Calculated properties

C5Ti3Zr2 (R-3m), neutral oxygen interstitial, 40-atom supercell, referenced to the pure elements by DFT-HSE06 (remark: doubtful: it includes the strain energy of another functional's geometry) => formation energy E_f 1.1 eV
Ca2Ge3Pt (P6/mmm), silicon substitutional on germanium, substitution level 1/12 by DFT-r2SCAN => average DOS within approximately ±0.4 eV of the Fermi level 0.246 states/eV per atom